Simulation summary

gaseous SeH(hmds), name: (bis(trimethylsilyl)amido)hydridoselenium
functional: G0W0@ωB97X-D3(BJ)//ωB97X-D3(BJ)
remark: not checked against measurements
negative of the energy of occupied level 13 relative to vacuum, counted from the highest, degenerate levels grouped: 20.9 eV
negative of the energy of occupied level 14 relative to vacuum, counted from the highest, degenerate levels grouped: 21.9 eV
negative of the energy of occupied level 15 relative to vacuum, counted from the highest, degenerate levels grouped: 22.8 eV
negative of the energy of occupied level 16 relative to vacuum, counted from the highest, degenerate levels grouped: 26.1 eV

gaseous RuCpMe, name: (cyclopentadienyl)(methyl)ruthenium
functional: G0W0@ωB97X-D3(BJ)//ωB97X-D3(BJ)
remark: not checked against measurements
negative of the energy of occupied level 13 relative to vacuum, counted from the highest, degenerate levels grouped: 22.8 eV
negative of the energy of occupied level 14 relative to vacuum, counted from the highest, degenerate levels grouped: 27.0 eV

gaseous PCl2(NHMe), name: dichloro(methylamino)phosphine
functional: G0W0@ωB97X-D3(BJ)//ωB97X-D3(BJ)
remark: not checked against measurements
negative of the energy of occupied level 13 relative to vacuum, counted from the highest, degenerate levels grouped: 23.0 eV
negative of the energy of occupied level 14 relative to vacuum, counted from the highest, degenerate levels grouped: 24.8 eV
negative of the energy of occupied level 15 relative to vacuum, counted from the highest, degenerate levels grouped: 26.0 eV
negative of the energy of occupied level 16 relative to vacuum, counted from the highest, degenerate levels grouped: 28.9 eV

gaseous RuO2F, name: fluorodioxoruthenium
functional: G0W0@ωB97X-D3(BJ)//ωB97X-D3(BJ)
remark: not checked against measurements
negative of the energy of occupied level 13 relative to vacuum, counted from the highest, degenerate levels grouped: 16.2 eV
negative of the energy of occupied level 14 relative to vacuum, counted from the highest, degenerate levels grouped: 17.1 eV
negative of the energy of occupied level 15 relative to vacuum, counted from the highest, degenerate levels grouped: 17.4 eV
negative of the energy of occupied level 16 relative to vacuum, counted from the highest, degenerate levels grouped: 29.9 eV
negative of the energy of occupied level 17 relative to vacuum, counted from the highest, degenerate levels grouped: 30.5 eV
negative of the energy of occupied level 18 relative to vacuum, counted from the highest, degenerate levels grouped: 36.1 eV

gaseous Mo(NtBu)2(NH2), name: amidobis(tert-butylimido)molybdenum
functional: G0W0@ωB97X-D3(BJ)//ωB97X-D3(BJ)
remark: not checked against measurements
negative of the energy of occupied level 13 relative to vacuum, counted from the highest, degenerate levels grouped: 13.7 eV
negative of the energy of occupied level 14 relative to vacuum, counted from the highest, degenerate levels grouped: 13.8 eV
negative of the energy of occupied level 15 relative to vacuum, counted from the highest, degenerate levels grouped: 15.0 eV
negative of the energy of occupied level 16 relative to vacuum, counted from the highest, degenerate levels grouped: 15.3 eV
negative of the energy of occupied level 17 relative to vacuum, counted from the highest, degenerate levels grouped: 16.2 eV
negative of the energy of occupied level 18 relative to vacuum, counted from the highest, degenerate levels grouped: 17.5 eV

gaseous Mo(CO)4(NMe3), name: tetracarbonyl(trimethylamine)molybdenum
functional: G0W0@ωB97X-D3(BJ)//ωB97X-D3(BJ)
remark: not checked against measurements
negative of the energy of occupied level 13 relative to vacuum, counted from the highest, degenerate levels grouped: 17.3 eV
negative of the energy of occupied level 14 relative to vacuum, counted from the highest, degenerate levels grouped: 17.5 eV
negative of the energy of occupied level 15 relative to vacuum, counted from the highest, degenerate levels grouped: 18.2 eV
negative of the energy of occupied level 16 relative to vacuum, counted from the highest, degenerate levels grouped: 18.5 eV
negative of the energy of occupied level 17 relative to vacuum, counted from the highest, degenerate levels grouped: 21.0 eV
negative of the energy of occupied level 18 relative to vacuum, counted from the highest, degenerate levels grouped: 24.1 eV